Calculated properties

Na₄Li₅(BO₃)₃ (No. 15)
functional: r2SCAN shifted to the HSE06 gap
onset of direct absorption at 1 per μm: 6.69 eV
computed onset above band gap: 0.89 eV
onset of direct absorption at 10 per μm: 7.50 eV
direct absorption at 589 nm: 0.00 per μm
efficiency of an ideal solar cell 0.5 μm thick by direct absorption: 0.0 %

CsNaRe2O8 (P-3m1)
functional: r2SCAN shifted to the HSE06 gap
onset of direct absorption at 1 per μm: 6.11 eV
computed onset above band gap: 0.08 eV
onset of direct absorption at 10 per μm: 6.16 eV
direct absorption at 589 nm: 0.00 per μm
efficiency of an ideal solar cell 0.5 μm thick by direct absorption: 0.0 %

Li₂MnP₄O₁₂ (No. 62)
functional: r2SCAN+U shifted to the HSE06 gap
onset of direct absorption at 1 per μm: 7.09 eV
computed onset above band gap: 1.35 eV
onset of direct absorption at 10 per μm: 8.48 eV
direct absorption at 589 nm: 0.00 per μm
efficiency of an ideal solar cell 0.5 μm thick by direct absorption: 0.0 %

Bi5O7I (C2/m)
functional: r2SCAN+rVV10 shifted to the HSE06 gap
onset of direct absorption at 1 per μm: 3.91 eV
computed onset above band gap: 0.12 eV
onset of direct absorption at 10 per μm: 4.03 eV
direct absorption at 589 nm: 0.00 per μm
efficiency of an ideal solar cell 0.5 μm thick by direct absorption: 0.1 %